| compound | symmetry | functional | remark | result |
|---|---|---|---|---|
| lithium cadmium bromide Li₂CdBr₄ | No. 31 | r2SCAN+rVV10 | - | min ω_opt(Γ) 32 cm⁻¹; highest zone-centre phonon wavenumber with the longitudinal-optical (LO) correction 374 cm⁻¹; average polar-mode frequency ⟨ω⟩ 119 cm⁻¹ |
| Zr₂InC MAX phase | No. 194 | r2SCAN+rVV10 | - | solar absorptivity of a planar surface 48 %; −Re(ε)/Im(ε) at a wavelength of 633 nm 0.00; reflectance at 633 nm 49 % |
| Li2CaGe2 | R-3m | isotropic Eliashberg theory in PBEsol | - | superconducting Tc within the isotropic approximation to Eliashberg theory 0.0 K |
| Nb4CuGe3 | I4/mcm | r2SCAN | - | V/N 15.9 Å³/atom |
| strontium palladium arsenide SrPdAs | No. 198 | r2SCAN+rVV10 | - | formation energy -1.01 eV atom⁻¹ |
| RbSrBeF5 | P3m1 | r2SCAN | - | maximum thickness-mode coupling k_t² for longitudinal bulk acoustic waves 1.3 %; d33,max 6.6 pC/N; maximum longitudinal piezoelectric stress coefficient 0.27 C m⁻²; maximum effective transverse piezoelectric coefficient e31,f 0.27 C m⁻²; highest longitudinal piezoelectric g constant 80.4 mV m/N; (e31,f²/ε)_max 0.8 GPa |
| holmium magnesium titanium oxide Ho₂MgTiO₆ | No. 11 | r2SCAN, of the electrons alone, at long wavelengths | - | optical refractive index 2.128; linear birefringence 0.049 |
| InGeP | No. 156 | r2SCAN | - | computed smallest direct gap 0.31 eV |
| sodium tin arsenide NaSn₂As₃ | No. 164 | r2SCAN | - | net magnetization 0.00 μB/atom |
| mercury scandium gallium iodide HgScGaI₆ | No. 149 | r2SCAN+rVV10 | - | formation energy -0.76 eV atom⁻¹ |
| Sn₃(BO₃)₂ | No. 167 | r2SCAN+rVV10 | - | average effective mass of the heavier carrier 3.21 m₀; ⟨m*⟩(heavier carrier)/⟨m*⟩(lighter carrier) 1.72 |
| intermetallic Rh₂IrZnAl₂ | No. 123 | r2SCAN | - | formation energy -0.94 eV atom⁻¹ |
| cubic SrMoO3 | Pm-3m | r2SCAN | - | vF (rms) 4.40 10⁵ m/s |
| Li₃SbS₃ | No. 160 | DD-r2SCANH with spin-orbit coupling | - | Eg^dir − Eg (DD-r2SCANH) 0.18 eV |
| Na3LuF6 | P21/c | r2SCAN | - | V/N 12.4 Å³/atom |
| AsO2 | Pnma | HSE06 | without LO-TO splitting | highest-frequency Γ mode without LO–TO splitting 988 cm⁻¹ |